DFT results

post-reaction complex of the abstraction SiHCl₃ + NH₂ → SiCl₃ + NH₃ in the gas phase, multiplicity = 2 by r2SCAN-D4//ωB97X-D3(BJ) (remark: not checked against measurements) -> H − H(separated reactants) at 298 K -101.2 kJ/mol
product complex of the gas-phase oxygen transfer Rh(acac) + N2O → RhO(acac) + N2, triplet; acac: acetylacetonate by PBE0-D3(BJ)//ωB97X-D3(BJ) (remark: not checked against measurements; a ground state's spin is unsure) -> H − H(separated reactants) at 298 K -261.9 kJ/mol
the reactant complex of the gas-phase abstraction AlH(CH3)2 + NH2 → Al(CH3)2 + NH3, doublet by r2SCAN-D4//ωB97X-D3(BJ) (remark: not checked against measurements) -> H − H(separated reactants) at 298 K -148.1 kJ/mol
reactant complex of the gas-phase ligand exchange MoH2Cp2 + BCl3 → MoHCp2Cl + BHCl2, S = 0 by PW6B95-D3(BJ)//ωB97X-D3(BJ) (remark: not checked against measurements) -> H − H(separated reactants) at 298 K -46.1 kJ/mol
initial complex of Ga(CH₃)₃ with Al(CH₃)₂Cl on the gas-phase ligand-exchange pathway to Ga(CH₃)₂Cl + Al(CH₃)₃, S = 0 by PW6B95-D3(BJ)//ωB97X-D3(BJ) (remark: not checked against measurements) -> H − H(separated reactants) at 298 K -61.5 kJ/mol
complex of NbBr₄Cl with Al(CH₃)₂Br formed when NbBr₅ and Al(CH₃)₂Cl exchange ligands in the gas phase, S = 0 by ωB97M-V//ωB97X-D3(BJ) (remark: not checked against measurements) -> H − H(separated reactants) at 298 K -87.2 kJ/mol
product adduct of Si(NH₂)(OCH₃)₂(CH₂CH₂CH₃) and Si(NH₂)₃(OCH₃) resulting from the gas-phase reaction between Si(OCH₃)₃(CH₂CH₂CH₃) and Si(NH₂)₄, singlet; second reactant: a molecular model of an amino group; surface modeled: silicon nitride by ωB97M-V//ωB97X-D3(BJ) (remark: not checked against measurements) -> H − H(separated reactants) at 298 K -35.9 kJ/mol
intermediate in the gas-phase formation of Pt(CH₃)₂(NH₂)₂ from Pt(CH₃)₂ and N₂H₄ via oxidative addition, on the singlet surface, new bonds made with the old ones still present by ωB97M-V//ωB97X-D3(BJ) (remark: not checked against measurements) -> H − H(separated reactants) at 298 K -76.0 kJ/mol
reactant complex of the gas-phase ligand exchange AlH(CH3)2 + AlH3 → AlH2(CH3) + AlH2(CH3), S = 0 by PBE0-D3(BJ)//ωB97X-D3(BJ) (remark: not checked against measurements) -> H − H(separated reactants) at 298 K -154.8 kJ/mol
the reactant complex of the gas-phase protolysis InF3 + HI → InF2I + HF, singlet by ωB97M-V//ωB97X-D3(BJ) (remark: not checked against measurements) -> H − H(separated reactants) at 298 K -48.0 kJ/mol
reactant complex of the gas-phase abstraction Ir(EtCp)(chd) + CH3 → Ir(cyclo[CH2CHCHCHCHCH])(EtCp) + CH4, doublet; chd: 1,3-cyclohexadiene by ωB97M-V//ωB97X-D3(BJ) (remark: not checked against measurements) -> H − H(separated reactants) at 298 K -2.1 kJ/mol
reactant complex of the gas-phase reaction Hf(CH3O)3Cp + Si(O)(OSiH3)2 → Hf(OSi(OSiH3)2(cyclo[CHCHCHCHCH]))(CH3O)3, singlet; second reactant: a molecular model of a silanone, which is an Si=O; surface modeled: silica by r2SCAN-D4//ωB97X-D3(BJ) (remark: not checked against measurements) -> H − H(separated reactants) at 298 K -61.3 kJ/mol
the reactant complex of the gas-phase abstraction Ir(MeCp)(chd) + OH → Ir(cyclo[C(CH2)CHCHCHCH])(chd) + H2O, doublet; chd: 1,3-cyclohexadiene by r2SCAN-D4//ωB97X-D3(BJ) (remark: not checked against measurements) -> H − H(separated reactants) at 298 K -92.2 kJ/mol
reactant complex of the gas-phase abstraction Mo(N(CH3)2)4 + OH → Mo(CH3NCH2)(N(CH3)2)3 + H2O, multiplicity = 2 by PBE0-D3(BJ)//ωB97X-D3(BJ) (remark: not checked against measurements) -> H − H(separated reactants) at 298 K -277.1 kJ/mol
the reactant complex of the gas-phase reaction Si(OCH3)3(CH2CH2CH3) + SiH(OSiH3)3 → SiH(OCH3)2(CH2CH2CH3) + Si(OCH3)(OSiH3)3, singlet; second reactant: a molecular model of a hydride; surface modeled: silica by PW6B95-D3(BJ)//ωB97X-D3(BJ) (remark: not checked against measurements) -> H − H(separated reactants) at 298 K -37.4 kJ/mol
product adduct of SiCl₂(CH₃)(CH₂CH₂CH₃) and SiCl(OSiH₃)₃ resulting from the gas-phase reaction between SiCl₃(CH₂CH₂CH₃) and Si(CH₃)(OSiH₃)₃, singlet; second reactant: a molecular model of a methyl; surface modeled: a low-k organosilicate by PW6B95-D3(BJ)//ωB97X-D3(BJ) (remark: not checked against measurements) -> H − H(separated reactants) at 298 K -31.2 kJ/mol